First-principles data

Compound  Symmetry  System  Method  Result
Zn3Au4Ni  P4/mmm, no. 123  (110) surface plane, film thickness 8.8 Å  r2SCAN meta-GGA  specific surface energy 0.96 J/m²
SnHf4S7Se3  P3m1, no. 156  Zr_Hf (site 3 of 4), substitution level 1/12  r2SCAN+D3(BJ)  energy of substitution 0.01 eV